Within RPBE//rev-vdW-DF2, Al(CH3)3 on Al/Ni-terminated NiAl(110) at an EtCp precoverage of 3.0 per nm² (1.64 nm² cell) (remark: the same calculation in rev-vdW-DF2 missed its lab check on clean surfaces; it may split as it lands; the clean surface's cell may differ in width; it binds differently on the clean surface) is found to have a change in adsorption energy from the clean surface (positive if weaker) of 0.20 eV.
Mo(CH2CHCH2)Cp(CO)2 adsorbed on Mo(321) precovered with 10.8 H per nm² (1.67 nm² cell) was studied in optB88-vdW//rev-vdW-DF2 (remark: the same calculation in rev-vdW-DF2 missed its lab check on clean surfaces; an adsorbate's ring lies on the surface, and has nearly left its metal; an adsorbed state may be short-lived), where its change in adsorption energy from the clean surface (positive if weaker) equals 2.87 eV.
Within rev-vdW-DF2, Rh(Me-amd)(CO)2 adsorbed on Rh(111) precovered with 10.2 Si per nm² (1.57 nm² cell, Me-amd: N,N'-dimethylacetamidinate) (remark: this method missed its lab check on clean surfaces; the surface itself rearranges; a ligand is bound by another atom than usual; it binds differently on the clean surface) is found to have a change in adsorption energy from the clean surface (positive if weaker) of 0.09 eV.
Ru(dmbd)(CO)3 adsorbed on Ru(10-15) precovered with 5.9 NH per nm² (1.69 nm² cell, dmbd: 2,3-dimethylbutadiene) was studied in rev-vdW-DF2 (remark: this method missed its lab check on clean surfaces; the layer rearranges into a higher form than its reference, and a lower one may exist; an adsorbed state may be short-lived; it may split as it lands; the search may have missed a lower arrangement of the layer), where its change in adsorption energy from the clean surface (positive if weaker) equals 1.81 eV.
Zn(C2H5)2 adsorbed on the Ir(111) surface with 3.1 preadsorbed acetylacetonate ligands per nm² (1.61 nm² cell, acac: acetylacetonate) was studied in optB88-vdW//rev-vdW-DF2 (remark: the same calculation in rev-vdW-DF2 missed its lab check on clean surfaces; it may split as it lands; an adsorbed state may be short-lived; the layer has a lower arrangement that the search missed; the search may have missed a lower arrangement of the layer; the clean surface's cell may differ in width; it binds differently on the clean surface), where its change in adsorption energy from the clean surface (positive if weaker) equals 1.18 eV.
Within rev-vdW-DF2, SiH2I adsorbed on Ni-terminated δ-Ni2Si(100) (axes b < a < c) precovered with 2.9 CH2CHCH2 per nm² (1.05 nm² cell) (remark: this method missed its lab check on clean surfaces; a pose with a barely broken bond is lower; an adsorbed state may be short-lived) is found to have a change in adsorption energy from the clean surface (positive if weaker) of 1.09 eV.
SiH3N(CH3)2 adsorbed on Si-terminated NbSi2(10-12) precovered with 6.5 Br per nm² (1.53 nm² cell) was studied in rev-vdW-DF2 (remark: this method missed its lab check on clean surfaces; the surface itself rearranges; an adsorbed state may be short-lived; it may split as it lands; it binds differently on the clean surface), where its change in adsorption energy from the clean surface (positive if weaker) equals 1.29 eV.
Ru(acac)2 adsorbed on Al-terminated RuAl(100) precovered with 7.4 Al per nm² (1.61 nm² cell, acac: acetylacetonate) was studied in optB88-vdW//rev-vdW-DF2 (remark: the same calculation in rev-vdW-DF2 missed its lab check on clean surfaces; it binds differently on the clean surface), where its change in adsorption energy from the clean surface (positive if weaker) equals 0.04 eV.
SiH3N(CH3)2 adsorbed on Co/Si-terminated CoSi(100) precovered with 1.9 (EtCp) per nm² (1.56 nm² cell) was studied in optB88-vdW//rev-vdW-DF2 (remark: the same calculation in rev-vdW-DF2 missed its lab check on clean surfaces; an adsorbed state may be short-lived; it may split as it lands; the clean surface's cell may differ in width), where its change in adsorption energy from the clean surface (positive if weaker) equals 0.56 eV.